Computed values

Task: estimate the DFT-r2SCAN result for the oxygen vacancy with 2 adjacent Hf replaced by 2 Al near the interface between amorphous HfO2 and amorphous In2O3 (at a depth of 5.4 Å in amorphous HfO2 from interface 1) (remark: one site in one model; shallow levels aren't counted; includes a wider rearrangement of the stack).
Answer: only stable charge state within the gap of amorphous In2O3 0.00 e